Calculations on Li$_2$AlBSe$_4$ (space group I-4) with PET-MAD-S 1.6 (machine-learned potential) yield an arithmetic mean of the Voigt and Reuss shear moduli of 24.78 GPa, a modulus of elasticity (Hill average) of 62.96 GPa, an elastic stiffness coefficient c$_{11}$ of 74.68 GPa, an elastic stiffness coefficient c$_{12}$ of 22.60 GPa, an elastic stiffness coefficient c$_{13}$ of 38.59 GPa and an elastic stiffness coefficient c$_{33}$ of 62.53 GPa. Calculations on Ta2W3Ge (space group R-3m) with MACE-MPA-0 (machine-learned potential) yield an arithmetic mean of the Voigt and Reuss shear moduli of 86.88 GPa, a modulus of elasticity (Hill average) of 233.6 GPa, an elastic stiffness coefficient c$_{11}$ of 381.7 GPa, an elastic stiffness coefficient c$_{12}$ of 217.8 GPa, an elastic stiffness coefficient c$_{13}$ of 163.6 GPa and an elastic stiffness coefficient c$_{33}$ of 399.2 GPa. With EAM (force field), we obtain for Ti$_2$AgAl$_3$ (space group P3m1) an arithmetic mean of the Voigt and Reuss shear moduli of 23.51 GPa, a modulus of elasticity (Hill average) of 64.35 GPa, an elastic stiffness coefficient c$_{11}$ of 123.5 GPa, an elastic stiffness coefficient c$_{12}$ of 68.02 GPa, an elastic stiffness coefficient c$_{13}$ of 56.51 GPa and an elastic stiffness coefficient c$_{33}$ of 124.1 GPa. With PET-MAD-S 1.6 (machine-learned potential), we obtain for MoW$_2$B$_6$ (space group R-3m) an arithmetic mean of the Voigt and Reuss shear moduli of 126.7 GPa, a modulus of elasticity (Hill average) of 322.1 GPa, a Poisson's ratio (Voigt–Reuss–Hill average) of 0.271, a longitudinal wave velocity of the polycrystalline aggregate of 6.015 km/s, a polycrystalline transverse sound velocity of 3.370 km/s and a Debye characteristic temperature from elastic data of 542.1 K. With MACE-MPA-0 (machine-learned potential), we obtain for Cd$_2$HgSTe$_2$ (space group Imm2) an arithmetic mean of the Voigt and Reuss shear moduli of 13.26 GPa, a modulus of elasticity (Hill average) of 35.59 GPa, a Poisson's ratio (Voigt–Reuss–Hill average) of 0.342, a longitudinal wave velocity of the polycrystalline aggregate of 3.047 km/s, a polycrystalline transverse sound velocity of 1.495 km/s and a Debye characteristic temperature from elastic data of 155.5 K. With MACE-MPA-0 (machine-learned potential), we obtain for LiTlS (space group P3m1) an arithmetic mean of the Voigt and Reuss shear moduli of 7.07 GPa, a modulus of elasticity (Hill average) of 18.45 GPa, an elastic stiffness coefficient c$_{11}$ of 42.50 GPa, an elastic stiffness coefficient c$_{12}$ of 14.70 GPa, an elastic stiffness coefficient c$_{13}$ of 9.28 GPa and an elastic stiffness coefficient c$_{33}$ of 13.99 GPa. With r2SCAN meta-GGA, we obtain for BeSe (space group P4$_2$/mnm) an arithmetic mean of the Voigt and Reuss shear moduli of 38.44 GPa, a modulus of elasticity (Hill average) of 98.27 GPa, an elastic stiffness coefficient c$_{11}$ of 108.5 GPa, an elastic stiffness coefficient c$_{12}$ of 58.42 GPa and an elastic stiffness coefficient c$_{13}$ of 43.28 GPa. With DFT (PBEsol), we obtain for K3Mg2BiO6 (space group C2/m) an arithmetic mean of the Voigt and Reuss shear moduli of 53.00 GPa, a modulus of elasticity (Hill average) of 132.1 GPa, a Poisson's ratio (Voigt–Reuss–Hill average) of 0.246, a longitudinal wave velocity of the polycrystalline aggregate of 5.728 km/s and a polycrystalline transverse sound velocity of 3.324 km/s.